Computed values

The reaction O-H* + O-Si(nPr)(OMe)2* → (O)2Si(nPr)(OMe)* + MeOH (later ligand exchange; following O-H* + Si(nPr)(OMe)3 → O-Si(nPr)(OMe)2* + MeOH; the grafted Si is bonded to one O of the surface) on amorphous SiO₂ surface bearing 4.1 OH groups per nm² (in-plane supercell area 1.45 nm²) was studied in transition-state theory on RPBE//r2SCAN+rVV10 (remark: r2SCAN+rVV10 missed its lab check on barriers; one patch of a glass that a learned potential made), where its log10 of the rate constant of crossing the barrier in s⁻¹ (100 °C) equals -5.7, its log10 of the rate constant of crossing the barrier in s⁻¹ (200 °C) equals -2.1, its log10 of the rate constant of crossing the barrier in s⁻¹ (300 °C) equals 0.2 and its log10 of the rate constant of crossing the barrier in s⁻¹ (400 °C) equals 1.8.